Computed values

With PET-MAD-S 1.6 (machine-learned potential), we obtain for Cd5Cu [P4/mmm] an enthalpy of formation of 0.03 eV per atom.
With PBEsol+D3(BJ), we obtain for SnSiO₄ [P1] (remark: doubtful: it includes the strain energy of another functional's geometry) an enthalpy of formation of -2.10 eV per atom.